| formula | symmetry | experiment | functional | calculated VBM–CBM gap [eV] |
|---|---|---|---|---|
| monoclinic titanium vanadium oxide Ti₃V₂O₉ | C2/c | - | HSE06 hybrid DFT | 2.32 |
| kesterite-type ZnAg₂GeS₄ | - | ZnAg2GeS4 (phase not stated): band gap 2.5 eV (powder) | HSE06 hybrid DFT | 2.16 |
| BaMn2P2 | I4/mmm | - | GW (G0W0@r²SCAN) | 0.55 |
| triclinic C₉H₁₄GdN₃O₁₀ | P1̄ | - | HSE06 hybrid DFT | 6.28 |
| tetragonal barium strontium fluoride BaSr₂F₆ | I4/mmm | - | HSE06 hybrid DFT | 8.66 |
| orthorhombic chromic fluoride (CrF₃) | Pnma | - | r²SCAN+U | 3.45 |
| Au6ZnGe2 | C2/m | - | r2SCAN meta-GGA | 0.00 |
| tetragonal WIr intermetallic | P4/mmm | - | r2SCAN meta-GGA | 0.00 |
| monoclinic AgAsOF₄ | P2₁/c | - | HSE06 hybrid DFT | 3.66 |
| Sr3Sc2ZrAs6 | C2/m | - | HSE06 hybrid DFT | 0.00 |
| Sr4ZnFe3O12 | Im-3m | - | r²SCAN+U | 0.00 |
| rhombohedral RbSn₂As₃O₁₂ | R3̄c | - | HSE06 hybrid DFT | 4.22 |